At the Boltzmann equation in r2SCAN, with Li's mass set to 63.5 level, tetragonal LiZnInP2 (space group P-4m2, tetragonal) (temperature: 300, mass of: Li, mass: 63.5) shows an average lattice thermal conductivity at 300 K (BTE, r2SCAN) with the atomic mass of one element changed of 8.26 W/m·K, a maximum directional κL at 300 K from the r2SCAN phonon Boltzmann transport equation with one element's mass modified of 8.79 W/m·K, a minimum over directions of the lattice thermal conductivity κl at 300 K from r2SCAN Boltzmann transport with mass substitution on one element of 7.21 W/m·K, a r2SCAN-BTE phonon thermal conductivity anisotropy factor (highest/lowest direction) at 300 K after changing the atomic mass of one element of 1.22, a r2SCAN BTE isotope-pure κph at T = 300 K, averaged over directions, with one element assigned a different mass of 8.73 W/m·K and a mean phonon Γ/ω at 300 K (r2SCAN BTE, atomic mass of one species altered) of 1.18 %.
At the Boltzmann equation in r2SCAN+rVV10, with Cs's mass set to 10 level, Cs2Ag2Cu2TaVTe8 (space group P21) (temperature: 300, mass of: Cs, mass: 10.0) shows an average lattice thermal conductivity at 300 K (BTE, r2SCAN) with the atomic mass of one element changed of 0.68 W/m·K, a maximum directional κL at 300 K from the r2SCAN phonon Boltzmann transport equation with one element's mass modified of 0.97 W/m·K, a minimum over directions of the lattice thermal conductivity κl at 300 K from r2SCAN Boltzmann transport with mass substitution on one element of 0.31 W/m·K, a r2SCAN-BTE phonon thermal conductivity anisotropy factor (highest/lowest direction) at 300 K after changing the atomic mass of one element of 3.16, a r2SCAN BTE isotope-pure κph at T = 300 K, averaged over directions, with one element assigned a different mass of 0.68 W/m·K and a mean phonon Γ/ω at 300 K (r2SCAN BTE, atomic mass of one species altered) of 2.96 %.
According to Boltzmann equation in r2SCAN, with K's mass set to 204.4, cubic potassium tantalate (space group Pm-3m, cubic) (temperature: 300, mass of: K, mass: 204.4) has an average lattice thermal conductivity at 300 K (BTE, r2SCAN) with the atomic mass of one element changed of 9.12 W/m·K, a maximum directional κL at 300 K from the r2SCAN phonon Boltzmann transport equation with one element's mass modified of 9.12 W/m·K, a minimum over directions of the lattice thermal conductivity κl at 300 K from r2SCAN Boltzmann transport with mass substitution on one element of 9.12 W/m·K, a r2SCAN-BTE phonon thermal conductivity anisotropy factor (highest/lowest direction) at 300 K after changing the atomic mass of one element of 1.00, a r2SCAN BTE isotope-pure κph at T = 300 K, averaged over directions, with one element assigned a different mass of 9.19 W/m·K and a mean phonon Γ/ω at 300 K (r2SCAN BTE, atomic mass of one species altered) of 2.55 %.
At the Boltzmann equation in r2SCAN, with K's mass set to 23 level, monoclinic K2GaAlSn4 (space group P21, monoclinic) (temperature: 300, mass of: K, mass: 23.0) shows an average lattice thermal conductivity at 300 K (BTE, r2SCAN) with the atomic mass of one element changed of 1.46 W/m·K, a maximum directional κL at 300 K from the r2SCAN phonon Boltzmann transport equation with one element's mass modified of 1.58 W/m·K, a minimum over directions of the lattice thermal conductivity κl at 300 K from r2SCAN Boltzmann transport with mass substitution on one element of 1.33 W/m·K, a r2SCAN-BTE phonon thermal conductivity anisotropy factor (highest/lowest direction) at 300 K after changing the atomic mass of one element of 1.19, a r2SCAN BTE isotope-pure κph at T = 300 K, averaged over directions, with one element assigned a different mass of 1.47 W/m·K and a mean phonon Γ/ω at 300 K (r2SCAN BTE, atomic mass of one species altered) of 2.51 %.
According to Boltzmann equation in r2SCAN+rVV10, with S's mass set to 79, trigonal tungsten sulfoselenide (space group P-3m1, trigonal) (temperature: 300, mass of: S, mass: 79.0) has an average lattice thermal conductivity at 300 K (BTE, r2SCAN) with the atomic mass of one element changed of 41.06 W/m·K, a maximum directional κL at 300 K from the r2SCAN phonon Boltzmann transport equation with one element's mass modified of 60.86 W/m·K, a minimum over directions of the lattice thermal conductivity κl at 300 K from r2SCAN Boltzmann transport with mass substitution on one element of 1.45 W/m·K, a r2SCAN-BTE phonon thermal conductivity anisotropy factor (highest/lowest direction) at 300 K after changing the atomic mass of one element of 42.12, a r2SCAN BTE isotope-pure κph at T = 300 K, averaged over directions, with one element assigned a different mass of 43.71 W/m·K and a mean phonon Γ/ω at 300 K (r2SCAN BTE, atomic mass of one species altered) of 0.20 %.
According to Boltzmann equation in r2SCAN, with Y's mass set to 231, tetragonal YPaO4 (space group I41/amd, tetragonal) (temperature: 300, mass of: Y, mass: 231.0) has an average lattice thermal conductivity at 300 K (BTE, r2SCAN) with the atomic mass of one element changed of 9.60 W/m·K, a maximum directional κL at 300 K from the r2SCAN phonon Boltzmann transport equation with one element's mass modified of 10.02 W/m·K, a minimum over directions of the lattice thermal conductivity κl at 300 K from r2SCAN Boltzmann transport with mass substitution on one element of 9.39 W/m·K, a r2SCAN-BTE phonon thermal conductivity anisotropy factor (highest/lowest direction) at 300 K after changing the atomic mass of one element of 1.07, a r2SCAN BTE isotope-pure κph at T = 300 K, averaged over directions, with one element assigned a different mass of 9.60 W/m·K and a mean phonon Γ/ω at 300 K (r2SCAN BTE, atomic mass of one species altered) of 2.44 %.
According to Boltzmann equation in r2SCAN, with Ti's mass set to 92.9, Ti2Nb3Co4CuGe5 (space group I-4m2) (temperature: 300, mass of: Ti, mass: 92.9) has an average lattice thermal conductivity at 300 K (BTE, r2SCAN) with the atomic mass of one element changed of 17.48 W/m·K, a maximum directional κL at 300 K from the r2SCAN phonon Boltzmann transport equation with one element's mass modified of 20.19 W/m·K, a minimum over directions of the lattice thermal conductivity κl at 300 K from r2SCAN Boltzmann transport with mass substitution on one element of 12.06 W/m·K, a r2SCAN-BTE phonon thermal conductivity anisotropy factor (highest/lowest direction) at 300 K after changing the atomic mass of one element of 1.67, a r2SCAN BTE isotope-pure κph at T = 300 K, averaged over directions, with one element assigned a different mass of 19.01 W/m·K and a mean phonon Γ/ω at 300 K (r2SCAN BTE, atomic mass of one species altered) of 0.41 %.
According to Boltzmann equation in r2SCAN, with Al's mass set to 74.9, tetragonal aluminum arsenate (space group I41md, tetragonal) (temperature: 300, grain: 20, mass of: Al, mass: 74.9) has an average lattice thermal conductivity at 300 K (BTE, r2SCAN) with the atomic mass of one element changed of 29.85 W/m·K, a maximum directional κL at 300 K from the r2SCAN phonon Boltzmann transport equation with one element's mass modified of 35.61 W/m·K, a minimum over directions of the lattice thermal conductivity κl at 300 K from r2SCAN Boltzmann transport with mass substitution on one element of 26.96 W/m·K, a r2SCAN-BTE phonon thermal conductivity anisotropy factor (highest/lowest direction) at 300 K after changing the atomic mass of one element of 1.32, a r2SCAN BTE isotope-pure κph at T = 300 K, averaged over directions, with one element assigned a different mass of 29.87 W/m·K and a mean phonon Γ/ω at 300 K (r2SCAN BTE, atomic mass of one species altered) of 0.92 %.
According to Boltzmann equation in r2SCAN, with Ga's mass set to 27, tetragonal ZnGa2GeN4 (space group P-42m, tetragonal) (temperature: 300, grain: 20, mass of: Ga, mass: 27.0) has an average lattice thermal conductivity at 300 K (BTE, r2SCAN) with the atomic mass of one element changed of 79.44 W/m·K, a maximum directional κL at 300 K from the r2SCAN phonon Boltzmann transport equation with one element's mass modified of 82.75 W/m·K, a minimum over directions of the lattice thermal conductivity κl at 300 K from r2SCAN Boltzmann transport with mass substitution on one element of 72.83 W/m·K, a r2SCAN-BTE phonon thermal conductivity anisotropy factor (highest/lowest direction) at 300 K after changing the atomic mass of one element of 1.14, a r2SCAN BTE isotope-pure κph at T = 300 K, averaged over directions, with one element assigned a different mass of 91.78 W/m·K and a mean phonon Γ/ω at 300 K (r2SCAN BTE, atomic mass of one species altered) of 0.44 %.
At the Boltzmann equation in r2SCAN+rVV10, with I's mass set to 35.5 level, tetragonal Zn2SbI (space group I-42d, tetragonal) (temperature: 300, mass of: I, mass: 35.5) shows an average lattice thermal conductivity at 300 K (BTE, r2SCAN) with the atomic mass of one element changed of 0.91 W/m·K, a maximum directional κL at 300 K from the r2SCAN phonon Boltzmann transport equation with one element's mass modified of 0.97 W/m·K, a minimum over directions of the lattice thermal conductivity κl at 300 K from r2SCAN Boltzmann transport with mass substitution on one element of 0.88 W/m·K, a r2SCAN-BTE phonon thermal conductivity anisotropy factor (highest/lowest direction) at 300 K after changing the atomic mass of one element of 1.10, a r2SCAN BTE isotope-pure κph at T = 300 K, averaged over directions, with one element assigned a different mass of 0.91 W/m·K and a mean phonon Γ/ω at 300 K (r2SCAN BTE, atomic mass of one species altered) of 7.74 %.
According to Boltzmann equation in r2SCAN, with Po's mass set to 127.6, hexagonal beryllium polonide (space group P63mc, hexagonal) (temperature: 300, mass of: Po, mass: 127.6) has an average lattice thermal conductivity at 300 K (BTE, r2SCAN) with the atomic mass of one element changed of 72.10 W/m·K, a maximum directional κL at 300 K from the r2SCAN phonon Boltzmann transport equation with one element's mass modified of 72.32 W/m·K, a minimum over directions of the lattice thermal conductivity κl at 300 K from r2SCAN Boltzmann transport with mass substitution on one element of 71.65 W/m·K, a r2SCAN-BTE phonon thermal conductivity anisotropy factor (highest/lowest direction) at 300 K after changing the atomic mass of one element of 1.01, a r2SCAN BTE isotope-pure κph at T = 300 K, averaged over directions, with one element assigned a different mass of 72.10 W/m·K and a mean phonon Γ/ω at 300 K (r2SCAN BTE, atomic mass of one species altered) of 0.33 %.
According to Boltzmann equation in r2SCAN, with Rb's mass set to 204.4, tetragonal Rb2ZnSiTe4 (space group I-42m, tetragonal) (temperature: 300, mass of: Rb, mass: 204.4) has an average lattice thermal conductivity at 300 K (BTE, r2SCAN) with the atomic mass of one element changed of 0.89 W/m·K, a maximum directional κL at 300 K from the r2SCAN phonon Boltzmann transport equation with one element's mass modified of 1.60 W/m·K, a minimum over directions of the lattice thermal conductivity κl at 300 K from r2SCAN Boltzmann transport with mass substitution on one element of 0.54 W/m·K, a r2SCAN-BTE phonon thermal conductivity anisotropy factor (highest/lowest direction) at 300 K after changing the atomic mass of one element of 2.98, a r2SCAN BTE isotope-pure κph at T = 300 K, averaged over directions, with one element assigned a different mass of 0.92 W/m·K and a mean phonon Γ/ω at 300 K (r2SCAN BTE, atomic mass of one species altered) of 2.69 %.